{"formula": "FePt2", "sg": "I4/mmm, no. 139", "xc": "PBEsol+DMFT at 600 K with a fixed double counting, paramagnetic", "Eg (DMFT, paramagnetic) [eV]": 0.0, "largest unscreened (instantaneous) local moment along one axis within DMFT [μ_B]": 2.88, "DMFT long-time local moment along one axis in the paramagnetic state, maximum over sites [μ_B]": 2.67}
{"formula": "B2C4Sr5", "sg": "P4/m, no. 83", "xc": "r2SCAN+rVV10", "density [g/cm3]": 3.75, "energy relative to the most stable decomposition products [meV/atom]": 216, "cohesive energy Ec [eV atom⁻¹]": 4.85, "DOS at the Fermi level [per eV per atom]": 0.27}
{"formula": "Cu2F6Sr", "sg": "C2/c, no. 15", "xc": "DFT-r2SCAN", "calculated smallest valence-to-conduction band separation at the same k-point [eV]": 1.49}
{"formula": "NaO15V6", "sg": "Cm, no. 8", "xc": "DFT-r2SCAN", "density [g/cm3]": 3.61, "energy relative to the most stable decomposition products [meV/atom]": 3, "cohesive energy Ec [eV atom⁻¹]": 5.77, "DOS at the Fermi level [per eV per atom]": 0.10}